First-principles data

r²SCAN predicts that AlGaV4 in P4/mmm has a mean V Bader volume of 13.1 Å3, a mean Ga Bader volume of 16.9 Å3 and a mean Al Bader volume of 14.8 Å3.

r²SCAN gives BaRhZn2 in R-3m a mean Ba Bader volume of 29.9 Å3, a mean Rh Bader volume of 27.3 Å3 and a mean Zn Bader volume of 18.3 Å3.